Computed values

Formula & Space group & Case & Method & Surface energy γ relative to the bulk crystal and gas-phase H2 [J/m²] \\
\hline
3C-carborundum & No. 216 & (110) surface plane, film thickness: 9.3 Å, termination: H & PBEsol & -0.032 \\